First-principles data

- ordered Ge0.8Si0.2 (Imma), under biaxial strain of +3% in the (001) plane: PET-OMat-S (machine-learned potential) E(ε) − E(0) 13.96 meV atom⁻¹, mean in-plane stress σ_∥ (positive = tensile) 3.081 GPa
- ordered SrZr0.5Ti0.5O3 (Fm-3m), +2% (111) biaxial strain, out-of-plane dimension fixed: rigid-ion Morse (force field) E(ε) − E(0) 12.68 meV atom⁻¹, mean in-plane stress σ_∥ (positive = tensile) 7.363 GPa